DFT results

With HSE06 hybrid DFT, we obtain for Mg4LaCd (No. 123) (remark: doubtful) a density of states within about 0.2 eV of the Fermi level of 0.409 states/eV per atom.
Calculations on OsSi2 (No. 225) (on the lattice of FeSi2) with r2SCAN meta-GGA yield a density of states within about 0.2 eV of the Fermi level of 0.498 states/eV per atom and a mean Fermi velocity of 7.871 10⁵ m/s.
Calculations on Ru4RhAg (No. 187) with rev-vdW-DF2 yield a density of states within about 0.2 eV of the Fermi level of 1.032 states/eV per atom.
With optB86b-vdW, we obtain for NbAu2 (P6/mmm) (at 8 GPa) a density of states within about 0.2 eV of the Fermi level of 0.309 states/eV per atom and a mean Fermi velocity of 6.314 10⁵ m/s.
Calculations on delafossite RhPdO2 (-1% uniaxial strain along [11-20]) with DFT (PBEsol) yield a density of states within about 0.2 eV of the Fermi level of 0.164 states/eV per atom, a mean Fermi velocity of 5.356 10⁵ m/s, an energy relative to the unstrained cell of 0.471 meV/atom and a uniaxial stress, positive in tension of -1.369 GPa.
With vdW-DF-C09, we obtain for CuIn2 (No. 129) (on the lattice of AuIn2) a density of states within about 0.2 eV of the Fermi level of 0.424 states/eV per atom.
Calculations on MnAl (No. 123) with DFT-LDA yield a density of states within about 0.2 eV of the Fermi level of 1.034 states/eV per atom, a mean Fermi velocity of 2.764 10⁵ m/s, a spin polarisation near the Fermi level of -80.99 % and a largest spin moment on one atom of 1.727 μB. When MnAl (τ, P4/mmm) is measured, the ordered moment is 1.94 μB (for Mn).
With mBEEF, we obtain for Mg3Zr4Al (No. 123) a density of states within about 0.2 eV of the Fermi level of 0.661 states/eV per atom.
With HSE06 hybrid DFT, we obtain for ZrV2Ga4 (No. 139) a density of states within about 0.2 eV of the Fermi level of 0.254 states/eV per atom.
Calculations on V4Rh (No. 12) with BEEF-vdW yield a density of states within about 0.2 eV of the Fermi level of 0.923 states/eV per atom.
Calculations on YRuGa (No. 187) with vdW-DF2 yield a density of states within about 0.2 eV of the Fermi level of 0.762 states/eV per atom and a mean Fermi velocity of 4.357 10⁵ m/s.
Calculations on V3Mo5 (P4/mmm) (-1.5% biaxial strain in the (001) plane) with r2SCAN meta-GGA yield a density of states within about 0.2 eV of the Fermi level of 0.535 states/eV per atom, an energy relative to the unstrained cell of 9.845 meV/atom and a mean in-plane stress, positive in tension of -7.582 GPa.